Compound; Space group; Case; Method; Remark; Result; measured
V6GaNi; P-4m2; 2 + 2 superlattice; PET-OMat-S (machine-learned potential); -; formation energy -0.2 eV/atom; -
Nb2SeS; Pmm2; 4 + 4 superlattice; r2SCAN meta-GGA; -; density of states within about 0.4 eV of the Fermi level 0.639 states/eV per atom; -
BaSrZn4Bi4; Pmmn; 2 + 2 superlattice; PET-OMat-S (machine-learned potential); -; formation energy -0.3 eV/atom; -
ZrPdPtSiGe; C222; 1 + 1 superlattice; PET-OMAD-S (machine-learned potential); -; "shear modulus (Hill average) 36.70 GPa; Young's modulus (Hill average) 102.6 GPa; Poisson's ratio (Hill average) 0.397; longitudinal speed of sound in a polycrystal 4.606 km/s; transverse speed of sound in a polycrystal 1.901 km/s; elastic Debye temperature 253.5 K"; -
Ir2GaSn; P-6m2; -; SCAN+rVV10; -; formation energy -0.2 eV/atom; -
SrLaRh; Cmcm; -; SevenNet-l3i5 (machine-learned potential); -; formation energy -0.5 eV/atom; -
chalcopyrite CuInSe2; I-42d; -; r2SCAN meta-GGA; -; formation energy -0.6 eV/atom; formation enthalpy = -200 kJ/mol
LiLuPdSi (lithium lutetium palladium silicide); F-43m; -; HSE06 hybrid DFT; -; hole mass (harmonic mean over directions) 0.203 m_e; -
HfAg intermetallic; P4/nmm; -; r²SCAN-L; doubtful: it includes the strain energy of another functional's geometry; formation energy -0.1 eV/atom; -
Nb2IrPtSi2; P21/c; 2 + 2 superlattice; DFT (PBEsol); -; calculated band gap 0.0 eV; -
Rh4Cu intermetallic; I4/mmm; -; r2SCAN meta-GGA; -; volume 13 Å³/atom; -
AsGd2O8V; Pmma; m/n superlattice, m = 2, n = 2; HSE06 hybrid DFT; -; calculated band gap 5.0 eV; -
Cr2Se2Te2Ti; Cm; m/n superlattice, m = 1, n = 1; DFT (PBEsol); -; volume 21 Å³/atom; -
Sr3Ca3Sn2O (strontium calcium tin oxide); P3m1; m/n superlattice, m = 1, n = 1; MACE-MPA-0 (machine-learned potential); -; bulk modulus 32 GPa; -
Sr2La2LiCuS2Te4; C2/m; 2 + 2 superlattice; r2SCAN meta-GGA; -; "density 5.228 g/cm³; mean distance to the nearest neighbour 2.751 Å; lattice constant a 14.41 Å; lattice constant b 4.404 Å; lattice constant c 21.99 Å; β of the conventional cell 90.11 °"; -
SrNiAu2 intermetallic; R3m; -; r2SCAN meta-GGA; -; "density 10.00 g/cm³; mean distance to the nearest neighbour 2.693 Å; lattice constant a 4.461 Å; lattice constant c 15.62 Å; mean distance from Au to its 6 nearest neighbours 2.685 Å"; -
CaMgPb2P4 (calcium magnesium lead phosphide); P222_1; m/n superlattice, m = 2, n = 2; HSE06 hybrid DFT; -; formation energy -0.2 eV/atom; -
Hf3Zr3CN; P3; 1 + 1 superlattice; HSE06 hybrid DFT; -; density of states within about 0.4 eV of the Fermi level 0.462 states/eV per atom; -
K2ZnCdF6; P4/mmm; 2 + 2 superlattice; DFT (PBEsol); -; "density 4.038 g/cm³; mean distance to the nearest neighbour 2.244 Å; lattice constant a 4.258 Å; lattice constant c 16.79 Å; mean distance from Zn to its 6 nearest neighbours 2.069 Å; mean distance from Cd to its 6 nearest neighbours 2.168 Å"; -
TiCuAu intermetallic; P6/mmm; m/n superlattice, m = 1, n = 1; r2SCAN meta-GGA; -; volume 15 Å³/atom; -
WC-type CRu; -; -; r2SCAN meta-GGA; -; volume 10 Å³/atom; -
GeP2Zn; R3m; -; DFT (PBEsol); -; calculated band gap 0.0 eV; GeP2Zn (chalcopyrite, I-42d): band gap = 2.2 eV (0 K, direct)
Rh8CuNi intermetallic; P4/nmm; m/n superlattice, m = 2, n = 2; r2SCAN meta-GGA; -; calculated band gap 0.0 eV; -
Ba2Ca4SeTe5; C2/m; -; r2SCAN meta-GGA; -; volume 35 Å³/atom; -